First-principles data

Calculations on monoclinic ordered Cd0.4Hg0.4Zn0.2S0.2Te0.8 (space group Cm) with SCAN+rVV10 (remark: doubtful: it includes the strain energy of another functional's geometry) yield an alloy formation enthalpy from the Cm parent compounds Cd4ZnSTe4 and Hg4ZnSTe4 of 8.673 meV per atom.